Simulation summary

Within PBEsol, NbNi9Zn2 (P4/mmm, tetragonal) is found to have a volume of 11.2 Å³ per atom.
Within PBEsol, BaCaO6Ti2 (Amm2, orthorhombic) is found to have an energy of formation of -3.22 eV per atom.